First-principles data

compound, symmetry, method, lightness (L*), color coordinate a*, b* coordinate in CIELAB colour space, chroma (C*ab)
BiSTi2, #166, r2SCAN, 77, 4, -2, 4
Mo2Ta3V, #123, r2SCAN, 77, 1, 1, 2
BaCa2Ga2Mg2, #166, r2SCAN, 77, -1, 4, 4
Au2GeSrZn, #44, r2SCAN, 84, -4, 2, 4
MnTaTe4, #164, r2SCAN+rVV10, 69, -2, 9, 9
Ga2InPd8, #71, r2SCAN, 83, -2, 2, 3
Ca2NiZn, #160, r2SCAN+rVV10, 83, -3, 4, 5
rhodium monophosphide, #62, r2SCAN, 73, -2, -4, 5
La3Pt3Zn, #63, r2SCAN, 78, 0.00, 15, 15
Au2MgSr, #166, r2SCAN, 81, 4, 1, 5
GeMn2W, #139, r2SCAN, 81, -1, 5, 5
BaPd4Sr, #216, r2SCAN, 79, -9, 13, 15
ScZr5, #189, r2SCAN, 83, -1, 1, 2
Ag3Sc, #59, r2SCAN, 77, 1, 13, 13
Al2Zn, #164, r2SCAN, 94, 0.00, -1, 1
GaRu2Sc2, #71, r2SCAN, 78, 0.00, 0.00, 1